DFT results

Crystal  Symmetry  Theory  DOS at the Fermi level (SOC included) [per eV per atom]
Mg3GaBi2  C2/m  r2SCAN+rVV10  0.29
BaZrPd$_{2}$Sb$_{2}$  P$\bar{3}$m1  r2SCAN+rVV10  0.42